| compound | symmetry | method | remark | mean density of states in a window of roughly ±0.4 eV centred on EF [states/eV per atom] |
|---|---|---|---|---|
| La2Ir2Au | P2/m, monoclinic | r2SCAN-L | doubtful: the cell isn't fully relaxed | 0.609 |